cubic NdS (100) deposited on orthorhombic LaYO<sub>3</sub> (100) by r2SCAN+rVV10 with HSE06 band edges (remark: this method failed a lab check: a barrier's change between two metals on one substrate; 4f levels left out) → n-type barrier height 1.84 eV, p-type barrier height 4.52 eV
YOI/ZrSe<sub>2</sub> van der Waals heterostructure by HSE06 with r2SCAN's spin-orbit shift → calculated bandgap of ZrSe<sub>2</sub> 1.08 eV, calculated bandgap of YOI 4.44 eV